Calculated properties

We ran rev-vdW-DF2//r2SCAN+rVV10 on SiH2(NHtBu)2 adsorbed on α-cristobalite SiO2(101) with 4.9 F per nm² (coverage 0.61 per nm², intact) (remark: not checked against measurements) and found that its adsorption energy (negative if bound) is -0.51 eV.
When the band of the bend of SiH bonded to three Si (the higher in wavenumber of 2 such; 2 modes per cell) at the reacting site after the step Ge2H6(g) → GeH3* + GeH3* (at two bonded surface atoms (bare Ge and bare Ge)) on otherwise H-covered Si(110) (1.3 nm² cell) is calculated with rev-vdW-DF2 (remark: the product may have lower forms), the harmonic wavenumber (intensity-weighted mean) is 630 cm-1.